DFT results

## Fe2CoNi (P4/mmm)
DFT (PBEsol) results
formation enthalpy: 0.04 eV atom⁻¹

## HgMg6Te7 (I-4m2)
DFT (r2SCAN) results
formation enthalpy: -0.93 eV atom⁻¹

## ordered Zn$_{0.8}$Cd$_{0.2}$S$_{0.6}$Se$_{0.4}$ (R3m, no. 160)
DFT (PBEsol) results
formation enthalpy: -0.47 eV atom⁻¹

## KInI$_3$ (R3, no. 146)
PET-MAD-S 1.6+D3(BJ) (machine-learned potential) results
formation enthalpy: -1.25 eV atom⁻¹